Within transition-state theory on r2SCAN+rVV10 (no better than guessing on published processes), the initial uptake of MoCl5 after the inhibitor butanal (100 Pa; a layer with a one-molecule gap in each cell wherever it stays) on bare Mo(110) vs. AlN(0001) with every outermost Al atom capped, NH2:NH3 = 3:1 (partial pressure of the precursor: 10 Pa) (remark: this method missed its lab check on sticking probabilities; first steps on ideal surfaces, not a film's selectivity; this approach missed its lab check on selectivity; uptake on AlN is rough; uptake on Mo(110) is rough) is found to have a log10 of the uptake selectivity for Mo(110) over AlN (ratio of rates) at 250 °C of 3.2 and a log10 of the uptake selectivity for Mo(110) over AlN (ratio of rates) at 400 °C of 3.6.